{"compound": "Pb4S2SeSn2Te3", "space_group": "Cm", "method": "HSE06", "energy of mixing from Pb2SnSTe2 and Pb2SnSSe2 in the P3m1 structure [meV/atom]": 6.567}